Calculated properties

| Compound | Space group | Method | Remark | Maximum zone-center phonon frequency (no LO-TO splitting) [1/cm] |
|---|---|---|---|---|
| YLu2F3Br6 | C2/m | PET-OMAD-S+D3(BJ) (machine-learned potential) | without LO-TO splitting | 482 |